First-principles data

Within TM, Fe3Co2PdNi6 [Pmm2] is found to have a net spin moment of 1.3 Bohr magnetons per atom.